Calculated properties

Within r2SCAN meta-GGA, monoclinic TiHfSi2 [P21/m, No. 11] is found to have an average net Bader charge per Hf atom of 1.36 e, an average net Bader charge per Ti atom of 1.26 e and an average net Bader charge per Si atom of -1.31 e. Within r2SCAN meta-GGA, orthorhombic Ta2HfN4 [Cmcm, No. 63] is found to have an average net Bader charge per Hf atom of 2.36 e, an average net Bader charge per Ta atom of 2.35 e and an average net Bader charge per N atom of -1.77 e.